At the LDA level, BaMg$_3$ (110) in Fm$\bar{3}$m (d$_{slab}$ = 22.0 Å) shows a work function of 2.76 eV.

According to r²SCAN+rVV10, ordered W$_{0.8}$Mo$_{0.2}$ (100) in I4/m (d$_{slab}$ = 3.5 Å) has a work function of 4.43 eV.

At the PBEsol level, VW$_2$Cr$_3$ (110) in P4/mmm (d$_{slab}$ = 6.3 Å) shows a work function of 4.95 eV.

According to r2SCAN, Fe$_4$Pd$_5$ (100) in I4/mmm (d$_{slab}$ = 8.0 Å) has a work function of 4.48 eV.

According to PBEsol, a neutral Ca vacancy in a sheet of CaMnCl6 (32-atom cell) has a work function of 7.38 eV.

According to r2SCAN, the (110) surface of RuRh2NiAl4 in P4mm (6.3 Å film) has a work function of 4.82 eV.

At the HSE06 level, the (11-20) surface of Co5Cu in P-6m2 (3.7 Å film) (remark: doubtful: the run may have ended in a false, metastable or unconverged electronic or spin state) shows a work function of 4.21 eV.

According to r2SCAN, Ni$_3$Te$_2$Se$_4$ (110) in C2/m (d$_{slab}$ = 14.4 Å) has a work function of 5.32 eV.